ScY6Li (space group P-6m2, no. 187) by PBE => density of states within about 0.2 eV of the Fermi level 1.842 states/eV per atom, shear modulus (Hill average) 15.83 GPa, Young's modulus (Hill average) 41.65 GPa, elastic constant C11 64.26 GPa, elastic constant C12 29.45 GPa, elastic constant C13 19.93 GPa
CoPdNi2Ge4 (space group Pm, no. 6), -2.4% biaxial strain in the (001) plane by r2SCAN+rVV10 => density of states within about 0.2 eV of the Fermi level 0.306 states/eV per atom
Cd2SeTe (space group R-3m, no. 166), -1.2% uniaxial strain along [0001] by PBEsol => density of states within about 0.2 eV of the Fermi level 0.350 states/eV per atom, mean Fermi velocity 4.547 10⁵ m/s, energy relative to the unstrained cell 0.734 meV/atom, uniaxial stress, positive in tension -0.710 GPa
NbNi2Ga (space group P4/mmm) by PBEsol => density of states within about 0.2 eV of the Fermi level 0.682 states/eV per atom, mean Fermi velocity 4.496 10⁵ m/s
Heusler LiNi2Sn, -2% biaxial strain in the (110) plane by PBE => density of states within about 0.2 eV of the Fermi level 0.609 states/eV per atom, mean Fermi velocity 5.312 10⁵ m/s, energy relative to the unstrained cell 6.970 meV/atom, mean in-plane stress, positive in tension -4.267 GPa
SrSi2 (space group P-3m1, no. 164) by rSCAN => density of states within about 0.2 eV of the Fermi level 0.173 states/eV per atom, mean Fermi velocity 6.352 10⁵ m/s
rock salt HfC (space group Fm-3m, no. 225) by r²SCAN => density of states within about 0.2 eV of the Fermi level 0.130 states/eV per atom
InGa2NAs2 (space group P3m1) by PBEsol => density of states within about 0.2 eV of the Fermi level 0.122 states/eV per atom
Co3Ge2 (space group P-6m2, no. 187), +1.5% uniaxial strain along [0001] by optB88-vdW => density of states within about 0.2 eV of the Fermi level 0.931 states/eV per atom, spin polarisation near the Fermi level -29.61 %, largest spin moment on one atom 0.722 μB
CoZnTe2 (space group R3m, no. 160) by PBEsol => density of states within about 0.2 eV of the Fermi level 0.689 states/eV per atom, mean Fermi velocity 3.508 10⁵ m/s, spin polarisation near the Fermi level -11.21 %, largest spin moment on one atom 1.262 μB
Hf2Ti3N5 (space group R-3m, no. 166), -1% biaxial strain in the (0001) plane by r²SCAN => density of states within about 0.2 eV of the Fermi level 0.403 states/eV per atom
ScAg2 (space group I4/mmm, no. 139), on the lattice of ScCu2 by PBEsol+SOC => density of states within about 0.2 eV of the Fermi level 0.330 states/eV per atom, mean Fermi velocity 5.593 10⁵ m/s